DFT results

Compound  Space group  Functional  Remark  Result
Bi<sub>4</sub>InSe<sub>7</sub>  #164  r²SCAN+rVV10  -  ω<sub>p</sub>,mid/ω<sub>p</sub>,max (principal values) 1; integrated solar absorptance A<sub>sol</sub> of an optically flat surface 53 %; light transmittance τ<sub>v</sub> of a layer of thickness 10 nm under daylight illumination 22 %; quasi-static Q<sub>LSPR</sub> (−ε<sub>1</sub>/ε<sub>2</sub>) at 633 nm 0.00; optical reflectance for 633 nm light 44 %; reflectance difference between polarizations at 633 nm 3 points
Sr<sub>7</sub>In<sub>3</sub>N<sub>2</sub>  #65  DFT-r2SCAN  -  ω<sub>p</sub>,mid/ω<sub>p</sub>,max (principal values) 0.77; integrated solar absorptance A<sub>sol</sub> of an optically flat surface 60 %; light transmittance τ<sub>v</sub> of a layer of thickness 200 nm under daylight illumination 0.00 %; quasi-static Q<sub>LSPR</sub> (−ε<sub>1</sub>/ε<sub>2</sub>) at 555 nm 0.00; optical reflectance for 555 nm light 42 %; reflectance difference between polarizations at 555 nm 23 points
Pd<sub>6</sub>CuTe  #12  DFT-r2SCAN  -  ω<sub>p</sub>,mid/ω<sub>p</sub>,max (principal values) 0.79; integrated solar absorptance A<sub>sol</sub> of an optically flat surface 34 %; light transmittance τ<sub>v</sub> of a layer of thickness 10 nm under daylight illumination 24 %; quasi-static Q<sub>LSPR</sub> (−ε<sub>1</sub>/ε<sub>2</sub>) at 633 nm 0.47; optical reflectance for 633 nm light 65 %; reflectance difference between polarizations at 633 nm 6 points
terbium monosulfide  #221  DFT-r2SCAN  -  ω<sub>p</sub>,mid/ω<sub>p</sub>,max (principal values) 1; integrated solar absorptance A<sub>sol</sub> of an optically flat surface 55 %; light transmittance τ<sub>v</sub> of a layer of thickness 10 nm under daylight illumination 68 %; quasi-static Q<sub>LSPR</sub> (−ε<sub>1</sub>/ε<sub>2</sub>) at 633 nm 0.00; optical reflectance for 633 nm light 27 %; reflectance difference between polarizations at 633 nm 0 points
Pr4SiSe3  I4/mmm  r²SCAN+rVV10  -  ω<sub>p</sub>,mid/ω<sub>p</sub>,max (principal values) 1; integrated solar absorptance A<sub>sol</sub> of an optically flat surface 57 %; light transmittance τ<sub>v</sub> of a layer of thickness 10 nm under daylight illumination 52 %; quasi-static Q<sub>LSPR</sub> (−ε<sub>1</sub>/ε<sub>2</sub>) at 633 nm 0.00; optical reflectance for 633 nm light 31 %; reflectance difference between polarizations at 633 nm 2 points
CaCu2In  Fm-3m  DFT-r2SCAN  -  ω<sub>p</sub>,mid/ω<sub>p</sub>,max (principal values) 1; integrated solar absorptance A<sub>sol</sub> of an optically flat surface 26 %; light transmittance τ<sub>v</sub> of a layer of thickness 200 nm under daylight illumination 0.00 %; quasi-static Q<sub>LSPR</sub> (−ε<sub>1</sub>/ε<sub>2</sub>) at 555 nm 1.58; optical reflectance for 555 nm light 75 %; reflectance difference between polarizations at 555 nm 0 points
ZnSnBi2  I-42d  r²SCAN+rVV10  only rough, in a semimetal  ω<sub>p</sub>,mid/ω<sub>p</sub>,max (principal values) 1
Hf<sub>6</sub>PtAl<sub>2</sub>  #189  DFT-r2SCAN  -  ω<sub>p</sub>,mid/ω<sub>p</sub>,max (principal values) 0.30; integrated solar absorptance A<sub>sol</sub> of an optically flat surface 45 %; light transmittance τ<sub>v</sub> of a layer of thickness 10 nm under daylight illumination 22 %; quasi-static Q<sub>LSPR</sub> (−ε<sub>1</sub>/ε<sub>2</sub>) at 633 nm 0.00; optical reflectance for 633 nm light 49 %; reflectance difference between polarizations at 633 nm 10 points